Al2 Be1 Se1 Te3 [P1], uniaxial strain ε = +1.5% along [100] by DFT-r2SCAN -> lattice constant a 5.850 Å, lattice constant b 5.747 Å, lattice constant c 7.034 Å, density 4.502 g/cm³, mean distance to the nearest neighbour 2.415 Å, shortest distance from Te to its first shell of neighbours 2.477 Å